Computed values

We ran HSE06 on the Nb(Hf)–Ba(Hf) complex in baddeleyite-type HfO2 and found that its metastable ε(-/0) − Ev is 1.34 eV and its metastable Ec − ε(-/0) is 4.35 eV.

When C on O's site next to Li on Ga's site in β-Ga2O3 [C2/m] is calculated with HSE06 (remark: C_O–Li_Ga(0) has rearranged away from the named sites; C_O–Li_Ga(-1) has rearranged away from the named sites), the metastable ε(-/0) − Ev is 3.38 eV and the metastable Ec − ε(-/0) is 0.80 eV.

When Al on Si's site next to interstitial Li in α-quartz SiO2 [P3221] is calculated with r²SCAN (remark: some electrons of Al_Si–Li_i(-2) may be the host's own), the metastable ε(2-/-) − Ev is 6.25 eV.

When the O(i)–Ga(Al) complex in α-Al2O3 is calculated with r²SCAN (remark: some electrons of Ga_Al–O_i(-4) may be the host's own; Ga_Al–O_i(-4) may not be converged), the metastable ε(4-/3-) − Ev is 6.37 eV.

When the Ta(Zr)–Mg(Zr) complex in m-ZrO2 is calculated with r²SCAN, the metastable ε(-/0) − Ev is 0.20 eV.

When the V(N)–Ti(Si) complex in beta-Si3N4 is calculated with r²SCAN, the metastable ε(2+/3+) − Ev is -0.15 eV and the metastable ε(+/2+) − Ev is -0.55 eV.

We ran r²SCAN on C on N's site next to Mg on Al's site in wurtzite AlN [P63mc] (remark: C_N–Mg_Al(+4) can rearrange into a lower defect; C_N–Mg_Al(+4) may not be converged) and found that its metastable ε(3+/4+) − Ev is 0.20 eV.

When the W(Hf)–Sc(Hf) complex in monoclinic HfZrO4 [Pc] (ordered alloy phase) is calculated with PBE0, the metastable ε(3-/2-) − Ev is 5.55 eV.

We ran r²SCAN on the Sn(In)–N(O) complex in monoclinic InGaZnO4 [P2/m] (ordered alloy phase) (remark: N_O–Sn_In(+5) may not be converged) and found that its metastable ε(4+/5+) − Ev is 0.24 eV.

We ran HSE06 on the Zr(La)–Ge(La) complex in hexagonal La2O3 [P-3m1] and found that its metastable ε(+/2+) − Ev is 3.96 eV, its metastable Ec − ε(+/2+) is 1.35 eV, its metastable ε(2-/-) − Ev is 4.23 eV and its metastable Ec − ε(2-/-) is 1.08 eV.

When the V(O)–As(Ge) complex in rutile GeO2 is calculated with PBE0, the metastable ε(0/+) − Ev is 4.06 eV and the metastable ε(-/0) − Ev is 3.99 eV.

When C on As's site next to O on As's site in zinc-blende AlAs [F-43m] is calculated with r²SCAN, the metastable ε(-/0) − Ev is 1.65 eV and the metastable ε(2-/-) − Ev is 1.57 eV.

We ran HSE06 on the C(N)–Al(Si) complex in sinoite (Si2N2O) (remark: the host may rearrange around Al_Si–C_N(+2)) and found that its metastable ε(+/2+) − Ev is 1.25 eV and its metastable Ec − ε(+/2+) is 5.35 eV.

We ran HSE06 on the Li(Ga)–As(N) complex in GaN (remark: As_N–Li_Ga(+4) can rearrange into a lower defect; As_N–Li_Ga(+4) may not be converged; As_N–Li_Ga can rearrange into a lower defect; a lower state of As_N–Li_Ga(+4) may be missing) and found that its metastable ε(3+/4+) − Ev is 0.42 eV and its metastable Ec − ε(3+/4+) is 2.78 eV.

We ran HSE06 on Ga on Cd's site next to a vacancy of Cd in zinc-blende CdTe [F-43m] and found that its metastable ε(0/+) − Ev is 0.44 eV, its metastable Ec − ε(0/+) is 1.07 eV, its metastable ε(-/0) − Ev is 0.22 eV and its metastable Ec − ε(-/0) is 1.30 eV.

We ran r²SCAN on the F(i)–Sc(Si) complex in 4H-SiC and found that its metastable ε(-/0) − Ev is 1.30 eV and its metastable ε(2-/-) − Ev is 0.96 eV.